Computed values

With r2SCAN ΔSCF, we obtain for Al(Si)-Si(Hf) in HfO₄Si (I4₁/amd, no. 141) (charge -1, atom: O with 1 Al at 1.74 Å and 2 Hf at 2.03 to 2.20 Å, 1.7 Å from the defect) (remark: such values missed their lab check) an O 1s core-level shift relative to the perfect crystal of -1.25 eV, an initial-state term of ΔEB(O 1s) (defective minus perfect crystal) of -1.08 eV and a ΔEB(O 1s) due to final-state effects (vs. the pristine host) of -0.17 eV.
With HSE06 hybrid DFT, we obtain for O interstitial near the amorphous HfO₂/amorphous InGa₃Zn₂O₈ interface (site 1.0 Å deep on the a-InGa₃Zn₂O₈ side of interface 2, coordination 1 Hf + 1 In + 2 O for q = +2, 2 Hf + 1 In for q = -2) (remark: one site in one model; this method missed its lab check) a Fermi level above the amorphous InGa₃Zn₂O₈ VBM at which charge states +1 and 0 have equal formation energy of 1.03 eV, a separation between the amorphous InGa₃Zn₂O₈ conduction-band edge and the +1/0 trap level, EC − Et of 1.83 eV, a Fermi level above the amorphous HfO₂ VBM at which charge states +1 and 0 have equal formation energy of 0.94 eV and a separation between the amorphous HfO₂ conduction-band edge and the +1/0 trap level, EC − Et of 4.62 eV.
Calculations on SiH₃CH₃* → SiH₂CH₃* + H* on Co-precovered Co/Si-terminated CoSi(100) (20.5 Co/nm²) (slab cell with a surface area of 1.17 nm²) with r2SCAN+rVV10//rev-vdW-DF2 (remark: the same calculation in rev-vdW-DF2 missed its lab check on clean surfaces' barriers; the energy of spin polarization is rev-vdW-DF2's; only an estimate, as no saddle converged; the slab's lower magnetic state isn't used) yield an apparent activation barrier, referenced to the gas-phase reactant of -2.82 eV.
Calculations on La(Hf)-Mg(Hf) in ordered Hf₀.₅Zr₀.₅O₂ (Pc, no. 7) (polar orthorhombic phase, alternating Hf/Zr (001) layers, charge state 0, S = 1/2, approximately C1 symmetry) with PBEsol on HSE06 geometries (remark: a lower, rearranged state exists) yield a N↑ − N↓ summed over all Hf atoms of 0.00 electrons, a N↑ − N↓ summed over all La atoms of 0.00 electrons, a N↑ − N↓ summed over all Mg atoms of 0.00 electrons, a N↑ − N↓ summed over all O atoms of 1.02 electrons and a N↑ − N↓ summed over all Zr atoms of -0.02 electrons.
Calculations on the mean spectrum of 64 random O atoms in amorphous oxide with a metal composition of In:Ga:Zn = 2:3:1 (pristine structure, 1 eV smearing, energy scale set by matching the ZnO peak to experiment) with r2SCAN with a full core hole (remark: such values missed their lab check; a learned potential made the glass) yield an O K-edge absorption threshold (taken at a cross-section of 0.25 Mb) of 532.12 eV, a center of mass of the O K-edge XAS spectrum between 528 and 548 eV of 538.57 eV and an energy of the sole O K-edge XANES peak of 534.3 eV.
Calculations on the band of the C-H stretch of CH bonded to two C and Ru (8 modes per cell) at the reacting site after the step RuCp2 → C10H9Ru* + H* (RuCp2 dissociates at a C-H bond of a ring) on Ru(0001) surface with a (2×2) overlayer of O in hcp hollows at 0.25 ML coverage (1.0 nm² per periodic cell) with DFT (PBEsol) (remark: not checked against measurements; the product may have lower forms) yield an infrared band strength per cell for out-of-plane polarisation of 3.2 km/mol.
Calculations on an extra Rh atom in amorphous AlN (charge 0, mean over cells) with r2SCAN meta-GGA (remark: a learned potential made the glass) yield a Bader charge of Rh at the start of migration of -0.68 e, a total magnetization at the starting point of the migration path of 1 μ_B, a nearest-neighbor distance of Rh in the initial state of migration of 2.06 Å and a glass strain energy at the initial minimum of the migration path of 2.02 eV.
With HSE06 on r2SCAN geometries, we obtain for α-Ga₂O₃:Ta (R-3c) with Ta_Ga on 6.25% of Ga sites, 2.6×10²¹ cm⁻³ (regularly spaced neutral dopants, constrained to the pristine r2SCAN cell, no SO coupling) (remark: not checked against measurements) a computed host bandgap before doping of 4.616 eV.
With r2SCAN+rVV10, we obtain for the etch step (*O)2SiF2 + ClF3(g) → (*O)SiF3 + *OClF2 (ClF3 breaking the Si-O back bond; once the site has reacted with 1 HF) on a-SiO₂ (4.1 OH/nm²) (Si site, starting coordination 2 F (1.57, 1.58 Å) + 2 O (1.60, 1.61 Å), rupture of the 1.61 Å bond, lateral cell area 1.45 nm²) (remark: one patch of a glass that a learned potential made; one site of one small amorphous model; the surface is metastable, as it has a lower form; charges from the smooth valence density) a q_Bader(reacting Si) at the TS of 3.29 e, a q_Bader(reacting O) at the TS of -1.59 e, a q_Bader(reacting Cl) at the TS of 1.30 e and a q_Bader(reacting F) at the TS of -0.82 e.
Calculations on the band of the symmetric Ti-F stretch of F bonded to two Ti (mixed with the motion of the slab's own bonds; 6 modes per cell) on fluorinated rutile TiO2(110), with 5.2 terminal F and 5.2 bridging F per nm² (1.1 nm² per periodic cell) with r2SCAN+rVV10 (remark: not checked against measurements; one of several forms of this termination; less sure, as it couples to atoms that were held) yield an infrared band strength per cell for out-of-plane polarisation of 70 km/mol.
Calculations on the short-circuited TiN(111)/Pca2_1-Hf₀.₅Zr₀.₅O₂(001)/TiN(111) heterostructure with each electrode terminated by its Ti plane (t = 8 cation planes, cation-ordered alloy, rock-salt TiN strained to lattice-match the film, sharp single-domain model, P measured from the cubic fluorite phase, W substituted for the electrode metal in its first plane at the top interface, P directed away from the top interface) with TASK on r2SCAN+rVV10 geometries (remark: not checked against measurements; the film became distorted at an interface; the reference film became distorted at an interface) yield a ΔSBH_n (top interface, relative to unmodified) of 0.48 eV.
Calculations on a regular O atom near the interface of SiO2 on Si0.75Ge0.25(001) strained to Si (0.3 Å into the Si0.75Ge0.25 from interface 1, total charge +1, reaction: H in a bond of the channel → H on the interface's O) with HSE06 hybrid DFT (remark: one path at one site in one model; not checked against measurements) yield a ΔE_rxn of 0.17 eV.
Calculations on acid hydrolysis of the Si–O bond in the SiO₂ cluster model Si(OSiH₃)(OH)₂-OSiH₃ by aqueous H₃O⁺ (4 added explicit waters, c(etchant) = 1 mol/L, along the associative path) with ωB97M-V/C-PCM//B3LYP-D4 (remark: this method missed its lab check; probably too high, as the hydronium must stay beside the bond) yield a maximum Gibbs energy rise from the reactants or any minimum to a later transition state at 25 °C of 80.5 kJ/mol and a per-bond log10 TST rate (rate in s⁻¹) for 1 M etchant at T = 25 °C of -1.3.
With r2SCAN meta-GGA, we obtain for Pca2₁ Hf₀.₂₅Zr₀.₇₅O₂ with 3.12% Mg on cation sites, compensated by vacancies on 1.56% of O sites (zero stress, single Zr₂₄Hf₇MgO₆₃ SQS, single domain, axis 1 ∥ long axis, axis 3 ∥ P (fluorite reference)) (remark: not checked against measurements) an elastic tensor component C11 of 341 GPa, an elastic tensor component C22 of 380 GPa, an elastic tensor component C33 of 383 GPa, an elastic tensor component C23 of 125 GPa, an elastic tensor component C13 of 100 GPa and an elastic tensor component C12 of 130 GPa.
Calculations on a rearranged form of bare monoclinic ZrO2(001), after replacing 5.6 O per nm² by S (1.07 nm² cell) with rev-vdW-DF2//r2SCAN+rVV10 (remark: a rebuilt layer, which a real surface needn't reach) yield a shift of the vacuum level from the unmodified surface, relative to the potential deep in the slab of 0.80 eV.
Calculations on Ni on Si's site at the C core of the Frank partial of vacancy type in CSi (P6₃mc, no. 186) (polytype 4H, Burgers vector b = 1/4[0001], line sense ⟨11-20⟩, fault lying in (0001), best core structure located, defects 12.3 Å apart along the core) with HSE06 on r2SCAN geometries (remark: not checked against measurements; an electronic state is unsure) yield a (-1/-2) transition level above the bulk valence band maximum for the defect in bulk material of 2.28 eV.